First-principles data

Na3Ba3PBi2 (space group P-62m), (10-10) surface, 14.5 Å thick layer by HSE06 hybrid DFT => electron affinity 2.40 eV